Calculated properties

compound & case & method & remark & result \\
\hline
amorphous gallium-zinc oxide (5:1 Ga:Zn) & O atom (bonded to 3 Ga at 1.86 to 2.02 Å), quenched, defect-free, sample ID 7 & r2SCAN & such values missed their lab check; a learned potential made the glass & quadrupole coupling C_Q of ¹⁷O 6.26 MHz; field-gradient asymmetry η 0.28 \\
clean (0001) surface of ruthenium & band of the in-plane vibration of H bonded to three Ru (the lower in wavenumber of 2 such; one mode per cell) at the reacting site after the step OMe* → H2C=O* + H* (earlier: OMe is adsorbed alone), 1.0 nm² supercell & PBEsol & not checked against measurements; the product may have lower forms & infrared intensity (per cell, field normal to the surface) 0.0 km/mol \\
the gas-phase protolysis Hf(CH3O)4 + CH3SH → Hf(CH3O)3(CH3S) + CH3OH & - & ωB97X-D3(BJ) & - & activation entropy at 298 K and 1 bar (from separated reactants, singlet path) -161.8 J/(mol K); zero-point contribution to the activation enthalpy (from separated reactants, singlet path) -0.9 kJ/mol \\
F transfer from adsorbed SiCl$_2$F to the Mo/Si-terminated tetragonal MoSi$_2$(110) surface to give SiCl$_2$* and F* & - & harmonic transition-state theory on optB88-vdW//rev-vdW-DF2 & the same calculation in rev-vdW-DF2 missed its lab check on barriers; no saddle was found on the path & log10 of the backward rate constant in s⁻¹ (300 °C, per site at unit coverages) 12.2 \\
individual germanium atom on otherwise adsorbate-free W$_2$N(001) with a tetragonal β-Mo$_2$N-type lattice & - & rev-vdW-DF2 & the surface is metastable, as it has a lower form & distance to the nearest N atom (at the easiest hop's saddle) 2.23 Å; height above the clean surface's outermost atom (at the easiest hop's saddle) 1.75 Å; Bader charge (at the easiest hop's saddle) 0.02 e; magnitude of its Hirshfeld spin moment (at the easiest hop's saddle) 0.00 μB \\
nitrogen-doped 4H-SiC (P6_3mc) with [N_Si] = 3.8×10²⁰ cm⁻³ (0.781% of that sublattice) & neutral dopant in a periodic supercell, quasi-cubic site with 4 C neighbors, undoped r2SCAN lattice parameters, C$_s$ site symmetry, without SOC & LAK on r²SCAN geometries & not checked against measurements; another form is close in energy, and other methods may prefer it & theoretical mean energy of the lowest minority-spin impurity band in the gap (above the valence band edge) 0.33 eV; theoretical bottom of the lowest minority-spin impurity band in the gap (above the valence band edge) 0.21 eV; theoretical top of the lowest minority-spin impurity band in the gap (above the valence band edge) 0.47 eV; filling of the lowest minority-spin impurity band in the gap 100 %; share on N of the lowest minority-spin impurity band in the gap 21 %; share on N's neighbors of the lowest minority-spin impurity band in the gap 25 % \\
β-carborundum & P-vacancy pair ($\mathrm{P_{Si}}$–$\mathrm{v_{Si}}$), 3C polytype, charge -1, spin 1, about Cs symmetry, nucleus: P with 4 C at 1.70 to 1.85 Å, part of the defect, 3.71 Å from the atom with the most spin & DD-PBE0 on HSE06 geometries & the isotropic part lacks core polarization & isotropic ³¹P hyperfine coupling a 0.48 MHz; axial ³¹P hyperfine coupling b (A∥ = a + 2b) 0.55 MHz \\
a single Mg adatom at a close-packed step of W(110) & - & r²SCAN+rVV10 & this method missed its lab check on metal adatoms; the slab's magnetism may be an artefact & adsorption energy at the step's foot, from the free atom (negative if bound) -2.991 eV \\